Computed values

According to PBE, Cs1 Ge1 I3 in P21/m, #11 has an average distance from the Cs site to its 7 nearest neighbors of 4.086 Å.